Calculated properties

| Formula | Space group | Method | E_f [eV/atom] |
|---|---|---|---|
| Li₆CaThN₄ | #10 | r²SCAN | -0.80 |